Calculated properties

Br4 Cd2 F2 Zn1 (Pmmm); DFT-LDA; average volume per atom 27.4 Å^3/atom
Sr2SnRuO6 (strontium tin ruthenium oxide) (I4/m); r2SCAN meta-GGA; average volume per atom 12.9 Å^3/atom
Nb (Fm-3m); DFT (PBE); N(E) within ~0.2 eV of EF 1.535 states/eV per atom; Fermi velocity averaged over the Fermi surface 4.890 10⁵ m/s; total energy with respect to the P6/mmm structure 122.4 meV per atom
SrV2F10 (strontium vanadium fluoride) (C2); PBE+U; average volume per atom 17.7 Å^3/atom
Ca2AuAs (Fm-3m), +3% biaxial strain in the (110) plane, other dimensions held; DFT (PBEsol); ΔE vs. the undeformed cell 15.55 meV per atom; average of the two in-plane principal stresses (tension taken as positive) 3.455 GPa
ScBiFe2O6 (scandium bismuth iron oxide) (R3); r2SCAN meta-GGA; max. atomic spin moment ms 4.010 μB
ordered CuGa0.5Al0.5O2 (P-3m1), uniaxial strain ∥ [11-20]: +0.5%; DFT (PBEsol); softest optical mode frequency at q = 0 (negative if unstable) 60.82 1/cm; average high-frequency dielectric constant 5.775; mean long-wavelength refractive index 2.403
Sr2VGaO5 (Ima2); PBE+U; formation energy from the elements -2.82 eV/atom